Calculated properties

At the r²SCAN+rVV10 level, the band of the O-H stretch of hydrogen-bonded OH bonded to Hf and Si (one mode per cell) at the reacting site after the step O-HfCl3* + H2O2 → O-HfCl2(OOH)* + HCl (earlier: HfCl4 binds at O-H and loses Cl as HCl) on hydroxylated α-cristobalite SiO₂(101) (single silanols, 4.9 OH/nm²) (1.6 nm² cell) (remark: the product may have lower forms) shows an average interatomic distance in the bonds that stretch of 0.980 Å, a bond-parallel Cartesian force constant k∥ between the two bonded atoms of 42.0 eV/Å² and a HB length (H...O) of 2.10 Å.